DFT results

monoclinic Ta₂SnMnO₈ (space group C2/m, no. 12) was studied in GGA-PBE, where its average volume per atom equals 15.2 A^3/atom.

Within vdW-DF-C09, SnWS4 (space group P2/m) (at 4 GPa) is found to have an average volume per atom of 19.0 A^3/atom.

orthorhombic NiLu₃O₆ (space group Cmc2₁, no. 36) was studied in PBE+U, where its average volume per atom equals 12.5 A^3/atom.

CdHgTe2 (space group P3m1) was studied in MACE-MPA-0+D3(BJ) (machine-learned potential), where its average volume per atom equals 35.1 A^3/atom.